First-principles data

A Cl atom (bonded to Ta, and to Ga of the surface; one of 4 alike) of intact adsorbed TaCl5 on clean GaN(10-10) (coverage 1.01 per nm²) was studied in r²SCAN+rVV10 (remark: partly dissociated, with a bond stretched by over 18%), where its r(Cl-Ta) equals 2.59 angstrom, its Cl–Ga(surf) bond length equals 2.34 angstrom and its z coordinate relative to the highest non-hydrogen atom of the slab without adsorbate equals 2.0 angstrom.